DFT results

Task: estimate the AM05 result for Cs<sub>4</sub>Sn<sub>4</sub>Br<sub>5</sub>Cl<sub>7</sub> [No. 6].
Answer: mean electron effective mass 0.88 m_e